First-principles data

We ran r²SCAN on HgZn5S6 [P3m1] and found that its length of lattice vector a is 3.856 angstrom, its c lattice constant is 19.14 angstrom, its D_calc is 4.850 g/cm3 and its mean NN distance is 2.346 angstrom.